Simulation summary

P3121 Te(10-10) on I4/mcm TlInSe2(110) by r2SCAN+rVV10 → interface separation energy 0.266 J/m2, closest atomic contact across the interface 3.24 angstrom
Fm-3m Pt(111) on C2/c Nb2O5(100) by r2SCAN+rVV10 (remark: this method failed a lab check: work of separation) → interface separation energy 1.25 J/m2